Simulation summary

| formula | space group | system | theory | remark | result |
|---|---|---|---|---|---|
| HfSiO$_{4}$ | Cmmm, orthorhombic | - | HSE | - | calculated smallest valence-to-conduction band gap at the same k-point 3.567 eV; hole effective mass (harmonic mean over directions) 1.617 m0 |
| ZrCoNi$_{6}$ | P4/mmm, tetragonal | - | EAM (force field) | without LO-TO splitting | highest Γ-point phonon frequency 329 1/cm |
| CuGa$_{2}$PSe$_{2}$ | I$\bar{4}$m2, tetragonal | - | GGA-PBEsol | - | calculated smallest valence-to-conduction band gap at the same k-point 0.174 eV |
| NaBrF$_{2}$ | R$\bar{3}$m, rhombohedral | - | PBE0 | - | calculated band gap 4.0 eV |
| ordered Si$_{0.375}$Ge$_{0.625}$ | P$\bar{4}$3m, cubic | - | r²SCAN | - | calculated band gap 0.6 eV |
| CSi$_{5}$ | R32, rhombohedral | +1% equibiaxial strain in (0001) | N12 | - | strain energy 2.571 meV/atom; mean in-plane normal stress in the tension-positive convention 2.798 GPa |
| ScAl$_{6}$GaP$_{8}$ | P3m1, trigonal | - | GGA-PBEsol | - | min. optical phonon freq. at Γ (imag. as negative) 17.16 1/cm |
| TaHf2P3 | Immm | at 3 GPa | WC | - | calculated band gap 0.0 eV |